- hexagonal SnSe in P-6m2: HSE calculated VBM–CBM gap 0.0 eV; vs measured: SnSe (orthorhombic distorted rocksalt): band gap 0.9 eV
- triclinic PSnF7 in P-1: rVV10 arithmetic mean of the Voigt and Reuss shear moduli 13.99 GPa, Hill-averaged Young's modulus 36.04 GPa, Poisson's ratio (Voigt–Reuss–Hill average) 0.288
- rhombohedral ZnCu2CdSc4 in R-3m, (0001) in-plane biaxial strain of +1.5%, no out-of-plane cell relaxation: r²SCAN DOS within ~0.2 eV of EF 0.727 states/eV per atom, E(ε) − E(0) 5.310 meV per atom, mean in-plane normal stress in the tension-positive convention 2.924 GPa
- monoclinic SnMg2O4 in C2/m, +1.5% [100] uniaxial strain: DFT-LDA conduction-band effective mass 0.29 m_e
- rhombohedral AlCr2ScO6 in R3, +0.8% [0001] uniaxial strain: r²SCAN largest atomic spin magnetic moment 2.594 μB, orbital contribution to the magnetic moment of the most magnetic element -0.022 μB, E(ε) − E(0) 0.523 meV per atom, applied uniaxial stress (σ > 0 for tension) 2.129 GPa
- orthorhombic Li3NaK8As4 in Imm2, at the lattice parameters of K8NaLi3P4: TPSS calculated minimum direct band gap 0.543 eV
- trigonal Al2CuCo3 in P3m1, 6 GPa: PBEsol+SOC (remark: doubtful) DOS within ~0.2 eV of EF 0.944 states/eV per atom, largest atomic spin magnetic moment 1.125 μB, magnitude of the largest atomic orbital magnetic moment 0.050 μB
- tetragonal Ru2Ir3 in I4/mmm: r²SCAN DOS within ~0.2 eV of EF 0.828 states/eV per atom
- tetragonal NiSr2O2ClI in I4mm: PET-OMat-S (machine-learned potential) (remark: doubtful: it relaxed to a cell whose proportions differ from the given one's by over 8%) lowest ω_opt(Γ) (< 0 if imaginary) 56.65 1/cm
- monoclinic InCdBa in C2/m: PET-OMat-S (machine-learned potential) cell volume per atom 33 Å³/atom
- MgHg2Zn2Te5 in C222: AK13 harmonic mean of the directional hole effective masses 0.323 m_e
- rhombohedral AlGa6As6Sb in R3m, under biaxial strain of +1.5% in the (11-20) plane: GGA-PBEsol calculated VBM–CBM gap 0.0 eV